Calculated properties

1. HfLu$_3$Te$_4$ (Pm$\bar{3}$m): r2SCAN+rVV10 magnetic moment per atom 0.00 μB/atom
2. LaLuO$_3$ (lanthanum lutetium oxide) (Pnma): r²SCAN density 8.21 g/cm3, energy above the lowest-energy combination of other phases -12 meV per atom, cohesive energy 7.14 eV/atom
3. SnIn$_3$Ni$_4$Zr$_4$Li$_3$ (R3m): HSE06 calculated electronic band gap 0.72 eV
4. Ga13Sb8P5 (I-4): r²SCAN bulk modulus B$_0$ 63 GPa
5. Ti5Si3 (P63/mcm), spin-orbit: if heavy: r²SCAN r2SCAN square-wire resistivity ρ (w = 8 nm, T = 300 K, any SOC correction included) 38.5 micro-ohm cm
6. MgFeH3 (Pm-3m), (211) surface: r²SCAN surface energy σ 1.10 J m-2
7. YLuKSbO$_6$ (C2): r²SCAN V/N 15.9 Å³/atom
8. GeN (Cmc2$_1$): r²SCAN calculated direct gap E$_g$^dir 1.31 eV